| Compound | Case | Method | Remark | ΔG at 25 °C [kJ mol⁻¹] |
|---|---|---|---|---|
| the aqueous reaction HF + Hf(OH)3(OAl(OH)2(H2O)) → Al(OH)3(H2O) + HfF(OH)3 | undissociated molecules at 1 mol/L in pure water, no explicit solvent | PBE0-D3(BJ)/SMD//B3LYP-D4 | checked against only a few measurements; the continuum hydrates HF too weakly | -37.2 |